Simulation summary

* monoclinic HfO2 (P21/c), S on O's site next to S on O's site, charge -1, spin 1/2, on the O site with 3 Hf at a mean 2.08 Å and the O site with 3 Hf at a mean 2.08 Å, about C1 symmetry, nucleus: S with 4 Hf at 2.43 to 2.89 Å and 4 O at 2.65 to 2.74 Å, part of the defect, 2.45 Å from the atom with the most spin: r²SCAN on HSE06 geometries (remark: the sign means little, as η is near 1) ³³S nuclear quadrupole coupling constant 8.03 MHz
* Si(OH)₂F-OSi(OH)₃ cluster model of SiO₂ at the first transition state of silicon–oxygen bond scission by HF₂⁻ in water, no further explicit waters, etchant at 1 mol/L, associative path; at this point: Si-F forms: B3LYP-D4/C-PCM interatomic distance r(Si-O) for the bond to the departing group 1.631 Å, unsigned wavenumber of the imaginary mode 165 cm⁻¹, length of the forming Si–F bond 2.155 Å, entering group–reaction centre–leaving group angle 86 °
* amorphous indium gallium zinc oxide with an atomic ratio of In:Ga:Zn = 1:2:1, Zn atom (bonded to 3 O and 1 H; to 4 O without the defect; 1.78 Å from the defect) at an O vacancy holding one H (charge +1; as H on metal; the missing O was bonded to 1 In, 1 Ga and 1 Zn; nearest metals Zn at 2.0 Å, Ga at 2.0 Å, In at 2.9 Å, Ga at 3.1 Å and Ga at 3.2 Å): r²SCAN (remark: such values missed their lab check; a learned potential made the glass) ⁶⁷Zn quadrupole coupling constant (C_Q) 16.6 MHz, electric-field-gradient (EFG) asymmetry η 0.76
* dissociative electron attachment to gas-phase HfCl₃(OAc) producing HfCl₃⁻ and OAc: CCSD(T)//ωB97X-D3(BJ) (remark: not checked against measurements) thermochemical threshold at 0 K 4.34 eV
* a Ga vacancy near the interface of Al2SiO5 on GaN(0001), 3.5 Å into the GaN from interface 1, the Ga face, (0001), of GaN against Al2SiO5, at a site bonded to 4 N, Fermi level at the VBM of GaN, against α-Ga: HISS (remark: one site in one model; the defect moves or rebonds away from this site; includes a wider rearrangement of the stack; not converged with the cell's size; a hybrid's energy for a metal is a doubtful reference; not checked against measurements) E_f (q = +3) 1.21 eV, E_f (q = +2) 2.99 eV
* Zr adatom on bare TiC(100): rev-vdW-DF2 (remark: the same calculation in r2SCAN+rVV10 missed its lab check on barriers) hopping diffusion barrier E_hop along the lowest-barrier direction 0.534 eV
* Nb₄N₃ (I4/mmm, no. 139), additional atom of tantalum, on a Nb site, having kicked out the Nb atom: r²SCAN QTAIM atomic charge q(Ta) 1.34 e, Ta site moment, m(Ta) 0 μ_B, relaxation volume 20.2 Å^3, d_min(Ta-N) 2.12 Å
* LaF₃(0001) surface, ligand transfer F* + HfCl4 → Cl* + HfFCl3, which hands Cl to a top La atom (originally bonded to 9 F), 1.33 nm^2 surface supercell: r²SCAN+rVV10 new chlorine–lanthanum bond length in the product 2.92 Å
* HfO2 on Si(001), O atom (bonded to 3 Hf at 2.00 to 2.17 Å; 2.4 Å from the defect's centre; 7.1 Å into the amorphous HfO2 from the other interface) at an O vacancy (charge 0; 6.6 Å into the amorphous HfO2 from the interface) in a stack: r²SCAN ΔSCF on HSE06 geometries (remark: atoms' shifts narrowly missed their lab check; one small model of the interface) ΔEB(O 1s) relative to the same atom in the defect-free system 0.45 eV
* amorphous indium-zinc oxide (5:1 In:Zn), O atom (bonded to 4 In; 3.72 Å from the defect) at an O vacancy holding one H (charge +1; as H on metal; the missing O was bonded to 3 In and 1 Zn; nearest metals In at 2.1 Å, In at 2.2 Å, In at 2.6 Å, Zn at 3.3 Å and In at 3.4 Å): HSE06 on r²SCAN geometries (remark: such values missed their lab check; a learned potential made the glass) C_Q(¹⁷O) -2.44 MHz
* BCl3 adsorbed on α-cristobalite SiO2(101) with 4.9 Si-H per nm², coverage 0.61 per nm², intact: r²SCAN+rVV10 (remark: not checked against measurements) binding energy to the surface (negative if bound) -0.31 eV
* one Ge_Si substitutional defect at 5.4 Å depth under the C49-TiSi₂(021) surface with Si termination, axes labelled so that a < c < b: rev-vdW-DF2 (remark: this method missed its lab check on pure metals; the real surface would probably be partly covered by its own adatoms) E_f(Ge_Si) with respect to solid Ge and Si 0.26 eV
* tetragonal SrTiO3 (I4/mcm), Mo on Ti's site, net spin 2 μB at charge 0 and 3 μB at charge -1: r²SCAN (remark: the carrier changes its orbital on the way; depends on the cell's size; may include a distortion of the host itself; such barriers missed their lab check, and real ones can be far lower) classical e⁻ capture barrier (CCD curve crossing, q_initial = 0) 0.07 eV, Eb (Marcus), electron capture, q = 0 0.07 eV, Marcus barrier for valence-band hole capture by the -1 charge state 1.32 eV
* adsorbate-free MgO(100), ligand transfer O* + PF5 → O-PF4* + F*, which hands F to a top Mg atom (originally bonded to 5 O), 1.41 nm^2 surface supercell: r²SCAN+rVV10 (remark: not checked against measurements; includes a rearrangement of the surface) reaction energy ΔEr from the isolated reactants to the product -0.60 eV
* amorphous indium-zinc oxide (1:1 In:Zn), In atom (bonded to 5 O; 3.43 Å from the defect) at an O vacancy with one H 2.3 Å away (charge -1; as H on metal; the missing O was bonded to 1 In and 3 Zn; the metals nearest to the vacant site are In at 1.5 Å, Zn at 1.7 Å, Zn at 1.9 Å, Zn at 2.4 Å and Zn at 3.4 Å): r²SCAN (remark: such values missed their lab check, which had only other elements; a learned potential made the glass; it may ionize in a larger cell; metals trap two of the electrons, and in HSE06 such forms are almost never as stable as charge +1) C_Q(¹¹⁵In) 365 MHz, electric-field-gradient (EFG) asymmetry η 0.45
* BN (F-43m), C on N's site next to S on N's site, charge +1, spin 1/2, about Cs symmetry, nucleus: B with 4 N at 1.56 to 1.58 Å, 3.97 Å from the atom with the most spin: r²SCAN on HSE06 geometries nuclear quadrupole coupling constant of ¹¹B 0.31 MHz, Voronoi spin population of the atom 0.012 electrons